r2SCAN+rVV10 gives the etch step F(g) → F (on its neighbour Si), with the surface's Si-Si parted (the first reaction of F• near the Si-Si back bond of (*Si)2(*SiH)SiF) on (2×1) Si(100) with H on every dimer atom, one each (1.18 nm² supercell) (remark: its electronic state is in doubt) a zero-point vibrational energy correction to the reaction energy, separated reactants to product of 0.04 eV.
r2SCAN+rVV10 predicts that the reaction Si-N + HCl → Si-Cl + H-N of one molecule with one Si-N bond in hydrogenated a-SiCN containing 21 atom % H (Si46N32C26H28 supercell) (one representative 1.73 Å bond forming Si–N–Si angles of 123° and 126°, with 1 H, 2 N and 1 C ligands on the attacked Si and 3 Si on the leaving N) (remark: the glass is a bond-switching model; other bonds change too; this glass's gap and easiest reactions may be those of defects; the molecule splits at another bond first; the attacked bond doesn't fully break) has a ΔE_ZPE for the reaction (starting from the free gas and the empty glass) of 0.20 eV.
r2SCAN+rVV10 predicts that the etch step CCl4(g) → CCl3 (on 1 Si) + Cl (on 1 Si), where the CCl3 is held only through its Cl, with no bond from its C to the surface (CCl4 breaking its C-Cl bond) on clean 4H-SiC(11-20) (1.07 nm² supercell) (remark: a far lower form of the product probably exists) has a zero-point vibrational energy correction to the reaction energy, separated reactants to product of 0.00 eV.
r2SCAN+rVV10 predicts that the reaction Y-O + H2 → Y-H + H-O of one molecule with one Y-O bond in Y2O3 in non-crystalline form (one typical reaction site, bond length 2.29 Å, first shell of the attacked Y: 6 O, of the leaving O: 4 Y at 99°, 114° and 120° to the bond) (remark: a learned potential made the glass; other bonds change too; the molecule splits at another bond first; the attacked bond doesn't fully break) has a ΔE_ZPE for the reaction (starting from the free gas and the empty glass) of 0.21 eV.
r2SCAN+rVV10 predicts that the ligand transfer F* + Ga(NMe2)3 → NMe2* + GaF(NMe2)2, which hands NMe2 to a top Al atom (originally bonded to 5 F) on surface site with coordination number 5 on α-AlF3(01-12) (1.92 nm² supercell) (remark: other bonds change too) has a ΔE_ZPE for the reaction, from isolated reactants to isolated products of -0.05 eV.
r2SCAN+rVV10 gives the reaction Ta-O + H2S → Ta-SH + H-O of one molecule with one Ta-O bond in Ta2O5 in non-crystalline form (local geometry of one site selected for a low transition state: Ta–O 1.84 Å, Ta–O–Ta 141°, 6 O nearest neighbours at the attacked Ta, 2 Ta at the leaving O) (remark: a learned potential made the glass; other bonds change too; the attacked bond doesn't fully break) a ΔE_ZPE for the reaction (starting from the free gas and the empty glass) of 0.18 eV.
r2SCAN+rVV10 predicts that the reaction O-AlMeCl* + OH → O-AlCl(CH2)* + H2O (hydrogen abstraction by a radical; following O-H* + AlMe2Cl → O-AlMeCl* + CH4; the grafted Al is bonded to one O and one OH of the surface) on α-cristobalite SiO2(101) with 4.9 single silanols per nm² (1.63 nm² cell) has a ZPE(separated products) − ZPE(separated reactants) of 0.00 eV.
r2SCAN+rVV10 gives the reaction OH* + tBuOH → OtBu* + H2O (surface group's replacement) on hydroxylated wurtzite ZnO(0001), with 5.6 bridging OH per nm² (1.08 nm² cell) (remark: the polar slab has an unscreened field; the product isn't quite the equation's) a change in zero-point energy from the separated reactants to the separated products of -0.04 eV.
r2SCAN+rVV10 gives the etch step (*N)2SiF2 + HF(g) + HF(g) → (*N)SiF3 + *NH + HF(g) (HF breaking the Si-N back bond, with a second HF as the proton's relay; once the site has reacted with 1 HF) on amorphous Si3N4 with 4.3 NH2 and 4.3 NH per nm² (at the Si that starts bonded to F at 1.59, F at 1.60, N at 1.71 and N at 1.73 Å, whose 1.71 Å bond breaks, 1.16 nm² cell) (remark: its edge-sharing tetrahedra may be unusually reactive; one patch of a glass that a learned potential made; one site of one small amorphous model; the surface is metastable, as it has a lower form) a ZPE(separated products) − ZPE(separated reactants) of 0.10 eV.
r2SCAN+rVV10 predicts that the etch step (*NH)2(*O)Si(OH) + HF(g) + HF(g) → (*NH)2SiF(OH) + *OH + HF(g) (HF breaking the Si-O back bond, with a second HF as the proton's relay) on non-crystalline Si2N2O with functional groups at areal densities of 1.7 nm⁻² (NH2), 3.4 nm⁻² (OH) and 3.4 nm⁻² (NH) (fourfold-coordinated Si, initially 1.62/1.66 Å from its O neighbors and 1.70/1.73 Å from its N neighbors, 1.66 Å bond dissociates, 1.18 nm² simulation cell) (remark: its edge-sharing tetrahedra may be unusually reactive; one patch of a glass that a learned potential made; one site of one small amorphous model; the surface is metastable, as it has a lower form) has a ZPE(separated products) − ZPE(separated reactants) of 0.08 eV.
r2SCAN+rVV10 gives the reaction C-C + HBr → C-Br + H-C of one molecule with one C-C bond in hydrogenated amorphous carbon (a-C:H) with 36% H (modelled as C96H54) (at one 1.58 Å bond picked for a low transition state, with the attacked C bonded to 4 C, and the leaving C to 1 H and 2 C at angles of 110° and 125° to the bond) (remark: the glass is a bond-switching model) a ΔE_ZPE for the reaction (starting from the free gas and the empty glass) of 0.21 eV.